Simulation summary

zinc-blende GaAs (F-43m), Li on Ga's site, charge -2, atom: As with 3 Ga at 2.40 to 2.41 Å and 1 Li at 2.42 Å, 2.4 Å from the defect / r2SCAN ΔSCF (remark: such values missed their lab check; one k-point can split like atoms by about 0.3 eV) / core-level As 3d binding-energy shift (relative to the perfect crystal): -1.07 eV / initial-state part of the As 3d shift (relative to the perfect crystal): -1.14 eV / final-state (screening) part of the As 3d shift (relative to the perfect crystal): 0.07 eV
diamond cubic silicon (Fd3̄m), As–Al defect pair (As_Si–Al_Si), charge 0, atom: As with 3 Si at 2.40 Å and 1 Al at 2.48 Å, part of the defect / r2SCAN ΔSCF (remark: such values missed their lab check; one k-point can split like atoms by about 0.3 eV) / core-level As 3d binding-energy shift (relative to As on Si's site at charge +1): -0.68 eV / initial-state part of the As 3d shift (relative to As on Si's site at charge +1): -0.74 eV / final-state (screening) part of the As 3d shift (relative to As on Si's site at charge +1): 0.06 eV
Al₂O₃-covered, arsenic-terminated GaAs(001), As atom (bonded to 1 H at 1.55 Å and 2 Ga at 2.47 to 2.52 Å; 0.7 Å into the GaAs from the interface) in a stack / r2SCAN ΔSCF on HSE06 geometries (remark: atoms' shifts narrowly missed their lab check; one small model of the interface) / core-level As 3d binding-energy shift (relative to the mean line inside the GaAs): 0.25 eV